gaseous BCl3(NCMe), name: (acetonitrile)trichloroboron
functional: binary-encounter-Bethe (BEB) theory on Hartree-Fock orbitals with an ωB97M-V threshold
remark: not checked against measurements
total ionization cross section at an incident electron energy of 100 eV: 16.6 Å²
total ionization cross section at an incident electron energy of 200 eV: 13.0 Å²
total ionization cross section at an incident electron energy of 500 eV: 7.53 Å²
total ionization cross section at an incident electron energy of 1000 eV: 4.54 Å²

gaseous GeCl3(OH), name: trichloro(hydroxy)germane
functional: binary-encounter-Bethe (BEB) theory on Hartree-Fock orbitals with an ωB97M-V threshold
remark: not checked against measurements
total ionization cross section at an incident electron energy of 100 eV: 12.5 Å²
total ionization cross section at an incident electron energy of 200 eV: 9.92 Å²
total ionization cross section at an incident electron energy of 500 eV: 5.80 Å²
total ionization cross section at an incident electron energy of 1000 eV: 3.50 Å²

gaseous CF3COMe, name: 1,1,1-trifluoroacetone
functional: binary-encounter-Bethe (BEB) theory on Hartree-Fock orbitals with an ωB97M-V threshold
remark: not checked against measurements
total ionization cross section at an incident electron energy of 100 eV: 9.29 Å²
total ionization cross section at an incident electron energy of 200 eV: 8.36 Å²
total ionization cross section at an incident electron energy of 500 eV: 5.43 Å²
total ionization cross section at an incident electron energy of 1000 eV: 3.43 Å²

gaseous SbCl2(OEt), name: dichloro(ethoxo)antimony
functional: binary-encounter-Bethe (BEB) theory on Hartree-Fock orbitals with an ωB97M-V threshold
remark: not checked against measurements
total ionization cross section at an incident electron energy of 100 eV: 15.9 Å²
total ionization cross section at an incident electron energy of 200 eV: 12.5 Å²
total ionization cross section at an incident electron energy of 500 eV: 7.28 Å²
total ionization cross section at an incident electron energy of 1000 eV: 4.39 Å²

gaseous SbO2Br, name: bromodioxoantimony
functional: binary-encounter-Bethe (BEB) theory on Hartree-Fock orbitals with an ωB97M-V threshold
remark: not checked against measurements
total ionization cross section at an incident electron energy of 100 eV: 9.37 Å²
total ionization cross section at an incident electron energy of 200 eV: 7.57 Å²
total ionization cross section at an incident electron energy of 500 eV: 4.50 Å²
total ionization cross section at an incident electron energy of 1000 eV: 2.74 Å²

gaseous SnCl4(OH2), name: aquatetrachlorotin
functional: binary-encounter-Bethe (BEB) theory on Hartree-Fock orbitals with an ωB97M-V threshold
remark: not checked against measurements
total ionization cross section at an incident electron energy of 100 eV: 16.7 Å²
total ionization cross section at an incident electron energy of 200 eV: 13.1 Å²
total ionization cross section at an incident electron energy of 500 eV: 7.55 Å²
total ionization cross section at an incident electron energy of 1000 eV: 4.54 Å²

gaseous NHMe, name: methylaminyl radical
functional: binary-encounter-Bethe (BEB) theory on Hartree-Fock orbitals with an ωB97M-V threshold
remark: not checked against measurements; its ionization threshold is unsure
total ionization cross section at an incident electron energy of 100 eV: 4.89 Å²
total ionization cross section at an incident electron energy of 200 eV: 3.97 Å²
total ionization cross section at an incident electron energy of 500 eV: 2.36 Å²
total ionization cross section at an incident electron energy of 1000 eV: 1.44 Å²

gaseous Ga(SiCl3)Cl2, name: dichloro(trichlorosilyl)gallium
functional: binary-encounter-Bethe (BEB) theory on Hartree-Fock orbitals with an ωB97M-V threshold
remark: not checked against measurements
total ionization cross section at an incident electron energy of 100 eV: 18.8 Å²
total ionization cross section at an incident electron energy of 200 eV: 14.8 Å²
total ionization cross section at an incident electron energy of 500 eV: 8.71 Å²
total ionization cross section at an incident electron energy of 1000 eV: 5.32 Å²

gaseous GeH2(OH)2, name: dihydroxygermane
functional: binary-encounter-Bethe (BEB) theory on Hartree-Fock orbitals with an ωB97M-V threshold
remark: not checked against measurements
total ionization cross section at an incident electron energy of 100 eV: 7.03 Å²
total ionization cross section at an incident electron energy of 200 eV: 5.80 Å²
total ionization cross section at an incident electron energy of 500 eV: 3.51 Å²
total ionization cross section at an incident electron energy of 1000 eV: 2.15 Å²

gaseous C2F5I, name: pentafluoroiodoethane
functional: binary-encounter-Bethe (BEB) theory on Hartree-Fock orbitals with an ωB97M-V threshold
remark: not checked against measurements
total ionization cross section at an incident electron energy of 100 eV: 11.5 Å²
total ionization cross section at an incident electron energy of 200 eV: 10.0 Å²
total ionization cross section at an incident electron energy of 500 eV: 6.43 Å²
total ionization cross section at an incident electron energy of 1000 eV: 4.05 Å²

gaseous SO2(OH), name: hydroxodioxosulfur
functional: binary-encounter-Bethe (BEB) theory on Hartree-Fock orbitals with an ωB97M-V threshold
remark: not checked against measurements
total ionization cross section at an incident electron energy of 100 eV: 6.42 Å²
total ionization cross section at an incident electron energy of 200 eV: 5.64 Å²
total ionization cross section at an incident electron energy of 500 eV: 3.57 Å²
total ionization cross section at an incident electron energy of 1000 eV: 2.23 Å²

gaseous PhNO2, name: nitrobenzene
functional: binary-encounter-Bethe (BEB) theory on Hartree-Fock orbitals with an ωB97M-V threshold
remark: not checked against measurements
total ionization cross section at an incident electron energy of 100 eV: 14.9 Å²
total ionization cross section at an incident electron energy of 200 eV: 12.4 Å²
total ionization cross section at an incident electron energy of 500 eV: 7.53 Å²
total ionization cross section at an incident electron energy of 1000 eV: 4.64 Å²

gaseous SiH2Et2, name: diethylsilane
functional: binary-encounter-Bethe (BEB) theory on Hartree-Fock orbitals with an ωB97M-V threshold
remark: not checked against measurements
total ionization cross section at an incident electron energy of 100 eV: 14.4 Å²
total ionization cross section at an incident electron energy of 200 eV: 11.2 Å²
total ionization cross section at an incident electron energy of 500 eV: 6.43 Å²
total ionization cross section at an incident electron energy of 1000 eV: 3.87 Å²

gaseous PF2Cl, name: chlorodifluorophosphine
functional: binary-encounter-Bethe (BEB) theory on Hartree-Fock orbitals with an ωB97M-V threshold
remark: not checked against measurements
total ionization cross section at an incident electron energy of 100 eV: 7.20 Å²
total ionization cross section at an incident electron energy of 200 eV: 6.09 Å²
total ionization cross section at an incident electron energy of 500 eV: 3.78 Å²
total ionization cross section at an incident electron energy of 1000 eV: 2.34 Å²

gaseous BH3(NCMe), name: (acetonitrile)trihydridoboron
functional: binary-encounter-Bethe (BEB) theory on Hartree-Fock orbitals with an ωB97M-V threshold
remark: not checked against measurements
total ionization cross section at an incident electron energy of 100 eV: 8.94 Å²
total ionization cross section at an incident electron energy of 200 eV: 7.04 Å²
total ionization cross section at an incident electron energy of 500 eV: 4.11 Å²
total ionization cross section at an incident electron energy of 1000 eV: 2.49 Å²

gaseous SiF(OMe), name: fluoro(methoxo)silicon
functional: binary-encounter-Bethe (BEB) theory on Hartree-Fock orbitals with an ωB97M-V threshold
remark: not checked against measurements
total ionization cross section at an incident electron energy of 100 eV: 7.64 Å²
total ionization cross section at an incident electron energy of 200 eV: 6.38 Å²
total ionization cross section at an incident electron energy of 500 eV: 3.91 Å²
total ionization cross section at an incident electron energy of 1000 eV: 2.41 Å²